At the HSE06 level, InCu2AgS4 (No. 121) (lattice fixed to that of AgCu2GaS4) shows a calculated energy band gap of 0.00 eV.
At the HSE06 level, Mo3Te5Se (No. 146) shows a calculated energy band gap of 0.74 eV.
According to HSE06, GaMoB4 (No. 191) has a calculated energy band gap of 0.00 eV.
At the HSE06 level, Rb2PoCl6 (Fm-3m) shows a calculated energy band gap of 4.03 eV.
According to AM05, wurtzite BeS ((0001)-plane biaxial strain: +1%) has a calculated energy band gap of 3.68 eV. Experimentally, unstrained BeS (F-43m) has a band gap of 5.5 eV.
At the HSE06 level, Cd3ZnSe4 (R3m) (at 3 GPa) shows a calculated energy band gap of 1.67 eV.
According to revTPSS, Al3Ru2 (No. 139) ((110)-plane biaxial strain: -3%) has a calculated energy band gap of 0.00 eV.
At the r²SCAN level, Pb3GeSe4 (No. 123) (lattice fixed to that of Pb3SnSe4) shows a calculated energy band gap of 0.55 eV.
According to HSE06, Ga3CuSr2 (No. 187) has a calculated energy band gap of 0.00 eV.
According to HSE06, PtMn3C (No. 115) (lattice fixed to that of Mn3PtN) (remark: doubtful) has a calculated energy band gap of 0.00 eV.
At the GW (G0W0@r2SCAN) level, GePtS2Se2 (Imm2) shows a calculated energy band gap of 1.18 eV.
At the LDA level, ZrGe (No. 225) shows a calculated energy band gap of 0.00 eV. In the lab, ZrGe (Pnma) shows a band gap of 0 eV (metallic, no gap).
According to AM05, GaMg3O (No. 221) has a calculated energy band gap of 0.00 eV.
According to HSE06, MgPd5 (P-62m) (on the lattice of RuPd5) has a calculated energy band gap of 0.00 eV.
According to HSE06, SnGe7Pb4 (No. 156) has a calculated energy band gap of 0.00 eV.
At the HISS+SOC level, SnSi6C7 (No. 160) shows a calculated energy band gap of 2.00 eV.